Simulation summary

| Formula | System | Theory | Remark | Shift of the vacuum level from the unmodified surface (against the potential deep in the slab) [eV] |
|---|---|---|---|---|
| initially bare β-Si3N4(10-10), after adsorbing 6.0 H per nm² | 1.32 nm² cell | rev-vdW-DF2//r2SCAN+rVV10 | a rebuilt layer, which a real surface needn't reach | -1.05 |
| initially bare tetragonal SrTiO3(001), TiO2-ended, after replacing 2.5 O per nm² by S | periodic surface cell, 1.21 nm² in area | RPBE//r2SCAN+rVV10 | a rebuilt layer, which a real surface needn't reach | -0.06 |